Simulation summary

Task: estimate the PBEsol result for trigonal Mg₄S₂SeTe (P3m1) (-2% biaxial strain parallel to (0001)).
Answer: strain energy per atom 4.843 meV/atom and avg. in-plane stress (+ = tension) -1.531 GPa

Task: estimate the PET-OMat-S (machine-learned potential) result for ε-SnAg₃ (-2% biaxial strain parallel to (100)).
Answer: strain energy per atom 3.583 meV/atom and avg. in-plane stress (+ = tension) -1.681 GPa

Q: What does MACE-MPA-0+D3(BJ) (machine-learned potential) give for monoclinic Bi₃As₅Te₆ (Pm) (-2% biaxial strain parallel to (001))?
A: The strain energy per atom is 3.821 meV/atom and the avg. in-plane stress (+ = tension) is -1.065 GPa.

Q: What does PBEsol give for Cu2ZnSnS4 (Pmn21) (+1.2% biaxial strain in the (010) plane)?
A: The strain energy per atom is 2.156 meV/atom and the avg. in-plane stress (+ = tension) is 1.582 GPa.